First-principles data

Crystal, Space group, Case, Functional, Density of states N(E) averaged over approximately EF ± 0.4 eV [states/eV per atom]
Mg2Pd3Cu3, "Pmmm, no. 47", "Zn-for-Cu substitution (next to 4 Cu, 4 Mg and 4 Pd), 1 of 12 replaced", PBEsol, 0.245
SnSi3C2Ge2, "P3m1, no. 156", "neutral Ge-on-Si antisite defect (site 1 of 6), 48 atoms per supercell", HSE06, 0.067